Computed values

| formula | case | theory | remark | result |
|---|---|---|---|---|
| the reaction cyclo[CCHCHCHCH]* → CHCHCHCHC* on Si-terminated Mo5Si3(110) | - | rev-vdW-DF2 | not checked against measurements | reaction energy (each species adsorbed separately) 0.01 eV |
| Ge(111) surface with each topmost Ge atom bonded to one H atom | etch step (*Ge)GeF3 + HF(g) + H2O(g) → *GeH + GeF4(g) + H2O(g) (HF breaking the last Ge-Ge back bond, with H2O as the proton's relay; once the site has reacted with 2 HF), A_cell = 1.25 nm² | RPBE//r²SCAN+rVV10 | not checked against measurements; may include the relief of strain in an etched pit; other bonds change too | reaction energy (from the separated reactants to the adsorbed products, before desorption) 0.85 eV |
| the reaction N2O* → NO* + N* on Ru(0001) precovered with 2.5 acac per nm² | 1.59 nm² cell, acac: acetylacetonate | rev-vdW-DF2 | not checked against measurements | reaction energy (each species adsorbed separately) -1.85 eV |
| glassy ZrO2 | reaction Zr-O + HBr → Zr-Br + H-O of one molecule with one Zr-O bond, a single 2.01 Å bond, picked for its low product energy, between the attacked Zr (bound to 7 O) and the leaving O (bound to 2 Zr, bond angle 146°) | PBE0-D3(BJ) on r²SCAN+rVV10 geometries | the same calculation in r2SCAN+rVV10 missed its lab check on reaction energies; a learned potential made the glass; other bonds change too; the search is unsure in glasses with a metal; the molecule falls apart with no barrier; the attacked bond doesn't fully break | reaction energy (from the free gas and the empty glass, negative if favourable) -0.74 eV |
| adsorbed Al(Me-amd) → adsorbed Al + adsorbed Me-amd on a mixed-terminated (Al/Ru) RuAl(110) slab | Me-amd: N,N'-dimethylacetamidinate | rev-vdW-DF2 | this method puts whole depositions too far uphill | reaction energy (each species adsorbed separately) 0.23 eV |
| *Ti(CH3)Cl3 + *H → *Ti(CH3)Cl2 + *HCl on the mixed Si/Ti-terminated Ti5Si3(0001) surface | - | RPBE//rev-vdW-DF2 | this method puts whole depositions too far uphill; the program warned about an electronic state | reaction energy (each species adsorbed separately) 1.70 eV |
| densified glassy SiO2 | reaction Si-O + H2 → Si-H + H-O of one molecule with one Si-O bond, attack on the Si of an SiO4 unit at one 1.65 Å bond chosen for a low saddle point, leaving O shared by 2 Si with a bridging angle of 123° | rev-vdW-DF2 on r²SCAN+rVV10 geometries | the same calculation in r2SCAN+rVV10 missed its lab check on reaction energies; the glass is a bond-switching model | reaction energy (from the free gas and the empty glass, negative if favourable) 0.45 eV |
| bare (110) surface of GaSb | etch step XeF2(g) → 2 F (each on 1 Ga) + Xe (near the surface, with no covalent bond to it) (XeF2 breaking its Xe-F bond), A_cell = 1.58 nm² | r²SCAN+rVV10 | not checked against measurements | reaction energy (from the separated reactants to the product) -5.12 eV |
| organosilicate glass (SiCOH) with 25% of its bridges as Si-CH2-Si (Si32C16O48H32 model) | reaction Si-O + H2S → Si-SH + H-O of one molecule with one Si-O bond, mean value for 3 representative bonds | PBE0-D3(BJ) on r²SCAN+rVV10 geometries | the same calculation in r2SCAN+rVV10 missed its lab check on reaction energies; the glass is a bond-switching model; at some sites the attacked bond doesn't fully break | reaction energy (from the free gas and the empty glass, negative if favourable) 1.64 eV |
| hydroxylated α-Al2O3(0001) surface (15.3 bridging OH nm⁻²) | reaction O-H* + SiH(NMe2)3 → O-SiH(NMe2)2* + HNMe2 (first ligand exchange), in-plane supercell area 1.37 nm² | r²SCAN+rVV10 | not checked against measurements | reaction energy (from the separated reactants to the separated products, at the best site found) -1.02 eV |
| reaction H2O* + O* → 2 OH* on Si-terminated TaSi2(10-12) precovered with 11.8 O per nm² | slab cell with a surface area of 1.53 nm² | r²SCAN+rVV10//rev-vdW-DF2 | not checked against measurements; the surface itself rearranges; the layer rearranges into a lower form than its reference; the layer has a lower arrangement that the search missed | reaction energy (each species adsorbed separately) -1.59 eV |
| the reaction Si2H6* → 2 SiH3* on Si-terminated tetragonal WSi2(112) precovered with 16.9 F per nm² | 1.24 nm² cell | optB88-vdW//rev-vdW-DF2 | not checked against measurements; the surface itself rearranges; the layer rearranges into a lower form than its reference; the layer rearranges into a higher form than its reference, and a lower one may exist; the layer has a lower arrangement that the search missed; may include a further rebuilding of the surface | reaction energy (each species adsorbed separately) 0.80 eV |
| hydrogenated amorphous SiC with 42 atomic percent hydrogen (simulated as Si40C44H60) | reaction Si-CH3 + HBr → Si-Br + CH4 of one molecule with one Si-CH3 bond, lowest identified by screening such bonds | rev-vdW-DF2 on r²SCAN+rVV10 geometries | the same calculation in r2SCAN+rVV10 missed its lab check on reaction energies; the glass is a bond-switching model | reaction energy (from the free gas and the empty glass, with the by-product removed to the gas, negative if favourable) -1.31 eV |
| step Mo(cyclo-CCHCHCHCHCH)* → Mo* + cyclo-CCHCHCHCHCH* on Mo(321) + 7.2 C/nm² | slab cell with a surface area of 1.11 nm² | optB88-vdW//rev-vdW-DF2 | this method puts whole depositions too far uphill; the surface itself rearranges; the layer rearranges into a higher form than its reference, and a lower one may exist | reaction energy (each species adsorbed separately) 0.15 eV |
| reaction Rh(MeCp)(chd)* → Rh(cyclo[CH2CHCHCHCHCH])(MeCp)* + H* on Rh(100) | chd: 1,3-cyclohexadiene | rev-vdW-DF2 | this method puts whole depositions too far uphill; an adsorbed state has a lower form, perhaps behind a barrier; a bond is so stretched that an adsorbate may be little more than its pieces | reaction energy (each species adsorbed separately) -3.05 eV |
| amorphous As2Se3 | reaction As-Se + HF → As-F + H-Se of one molecule with one As-Se bond, at one 2.49 Å bond picked for a low transition state, with the attacked As bonded to 3 Se, and the leaving Se to 2 As at an angle of 90° to the bond | PBE0-D3(BJ) on r²SCAN+rVV10 geometries | the same calculation in r2SCAN+rVV10 missed its lab check on reaction energies; a learned potential made the glass | reaction energy (from the free gas and the empty glass, negative if favourable) 0.49 eV |
| glassy HfSiO4 | reaction Si-O + H2S → Si-SH + H-O of one molecule with one Si-O bond, mean value for 3 representative bonds | PBE0-D3(BJ) on r²SCAN+rVV10 geometries | the same calculation in r2SCAN+rVV10 missed its lab check on reaction energies; a learned potential made the glass; the search is unsure in glasses with a metal | reaction energy (from the free gas and the empty glass, negative if favourable) 1.24 eV |
| GaF3(01-12) with a single GaF3 unit added | ligand transfer F* + SiCl2(CH3)2 → Cl* + SiFCl(CH3)2, which hands Cl to the added Ga atom (originally bonded to 6 F), 2.01 nm² slab cell | rev-vdW-DF2//r²SCAN+rVV10 | not checked against measurements; the product has a lower form | reaction energy (from the separated reactants to the separated products) -0.50 eV |
| Pd(111) with 1.0 Cl per nm² on its terrace | etch step *Pd + *Cl → PdCl(g) (the Pd is an adatom, and takes Cl from the terrace), 1.05 nm² cell | r²SCAN+rVV10 | not checked against measurements; r2SCAN+rVV10's magnetism here may be an artefact | reaction energy (to the adsorbed products, before desorption) 0.05 eV; reaction energy (to the adsorbed product in its lowest form found) -0.04 eV |
| the reaction Cu(CH3)* → Cu* + CH3* on Al/Cu-terminated η2-CuAl(001) (axes b < c < a) | - | rev-vdW-DF2 | this method puts whole depositions too far uphill | reaction energy (each species adsorbed separately) 0.09 eV |
| SiClI(ads) → SiI(ads) + Cl(ads) on CoSi2(110) with mixed Co/Si termination | - | optB88-vdW//rev-vdW-DF2 | not checked against measurements | reaction energy (each species adsorbed separately) -0.17 eV |
| SiH2Cl2* → SiH2Cl* + Cl* over Ni-terminated δ-phase Ni2Si(100) (setting b < a < c) carrying 22.9 Ni atoms nm⁻² | slab cell with a surface area of 1.05 nm² | optB88-vdW//rev-vdW-DF2 | not checked against measurements; an adsorbed state may be short-lived; it may split as it lands | reaction energy (each species adsorbed separately) -2.01 eV |
| glassy Na2Si2O5 | reaction Na-O + NH3 → Na-NH2 + H-O of one molecule with one Na-O bond, one representative site: d(Na–O) = 2.24 Å, attacked Na neighbors 5 O, leaving O neighbors 1 Si + 3 Na, ∠Na–O–X = 86°, 116°, 120° from this bond | PBE0-D3(BJ) on r²SCAN+rVV10 geometries | the same calculation in r2SCAN+rVV10 missed its lab check on reaction energies; a learned potential made the glass; other bonds change too; the search is unsure in glasses with a metal; the attacked bond doesn't fully break; includes a lasting rearrangement of the glass | reaction energy (from the free gas and the empty glass, negative if favourable) 1.28 eV |
| GaN (10-10) surface, otherwise clean | reaction CH3* + H* → CH4(g) (recombinative desorption) at two bonded surface atoms (B-CH3 and N-H), in-plane supercell area 1.32 nm² | RPBE//r²SCAN+rVV10 | not checked against measurements | reaction energy (to the separated products) -0.13 eV; reaction energy (to the adsorbed products, before desorption) 0.01 eV; desorption energy of the gaseous product -0.14 eV |